Computed values

Crystal	Space group	System	Method	Remark	Result
Co$_{2}$Cu$_{5}$Pt	Cmmm, #65	-	HSEsol	-	DOS within ~0.4 eV of E$_{F}$ 0.249 states/eV per atom; spin polarisation near the Fermi level -17.17 %; largest single-site spin moment (m$_{max}$) 2.336 μB
N$_{5}$Zr$_{4}$	C2/m, #12	-	DFT-PBEsol	-	DOS within ~0.4 eV of E$_{F}$ 0.196 states/eV per atom
AlHf$_{3}$N	Cmcm, #63	In substitutional on Al (InAl), substitution level 1/6	N12	doubtful: the cell isn't fully relaxed	DOS within ~0.4 eV of E$_{F}$ 0.489 states/eV per atom
AgCu$_{9}$	Cmmm, #65	neutral Cu-site vacancy (VCu) (site 3 of 5), 50-atom supercell	hybrid DFT (HSE06)	-	DOS within ~0.4 eV of E$_{F}$ 0.203 states/eV per atom
AuInPtY	F$\bar{4}$3m, #216	Ag substitutional on Au (AgAu), substitution level 1/8	DFT-PBEsol	-	DOS within ~0.4 eV of E$_{F}$ 0.462 states/eV per atom
hexagonal close-packed nickel	-	Au at a substitutional site (AuNi), substitution level 1/36	r²SCAN+rVV10	-	DOS within ~0.4 eV of E$_{F}$ 1.367 states/eV per atom; spin polarisation near the Fermi level -77.44 %; largest single-site spin moment (m$_{max}$) 0.753 μB
Au$_{2}$Pd$_{9}$Pt	P4/mmm, #123	neutral Pd-site vacancy (VPd) (site 3 of 4), 24-atom supercell	HISS	-	DOS within ~0.4 eV of E$_{F}$ 0.894 states/eV per atom
AuGa$_{2}$Mg$_{2}$	C2/m, #12	Cu substitutional on Au (CuAu), substitution level 1/6	DFT-PBEsol	-	DOS within ~0.4 eV of E$_{F}$ 0.304 states/eV per atom